{"formula": "a-InGaZnO (In:Ga:Zn = 4:2:3)", "case": "O atom (bonded to 2 In and 2 Zn; 3.63 Å from the defect) at an O vacancy (charge +2; the missing O was bonded to 2 In, 1 Ga and 1 Zn; nearest metals Zn at 2.0 Å, In at 2.3 Å, In at 2.4 Å, Ga at 2.5 Å and Ga at 2.7 Å)", "xc": "DFT-r2SCAN", "remark": "not checked against measurements; a learned potential made the glass; without the cell's charged background, about 0.2 eV higher per unit of positive charge; with the core hole its sign may differ", "initial-state O 1s binding-energy shift (relative to its element's mean in the defect-free film) [eV]": 0.37, "initial-state O 1s binding-energy shift (relative to the same atom without the defect) [eV]": 0.02}